Q: What does a search for hops corrected in HSE06 (with a learned potential, which alone relaxed some or all structures) give for CsNiO2 (space group I-42d) (ion: O, by: vacancy, directions: 3)?
A: The HSE06 migration energy for three-dimensional vacancy-mediated O diffusion is 0.60 eV.